Within DD-RSH-CAM, a Pt-on-B substitution in hexagonal boron nitride is found to have a distance between Pt and its nearest neighbor N in the +1 charge state of 1.90 Å, a Pt dopant offset from the lattice site at q = +1 of 1.14 Å, a distance between Pt and its nearest neighbor N in the 0 charge state of 1.92 Å, a Pt dopant offset from the lattice site at q = 0 of 1.24 Å, a distance between Pt and its nearest neighbor N in the -1 charge state of 2.00 Å and a Pt dopant offset from the lattice site at q = -1 of 1.28 Å. Within DFT-HSE06, a Pt-on-Si substitution in β-silicon nitride (P63/m, hexagonal) is found to have a distance between Pt and its nearest neighbor N in the +1 charge state of 1.84 Å, a Pt dopant offset from the lattice site at q = +1 of 0.34 Å, a distance between Pt and its nearest neighbor N in the 0 charge state of 1.87 Å, a Pt dopant offset from the lattice site at q = 0 of 0.42 Å, a distance between Pt and its nearest neighbor N in the -1 charge state of 1.96 Å and a Pt dopant offset from the lattice site at q = -1 of 0.40 Å.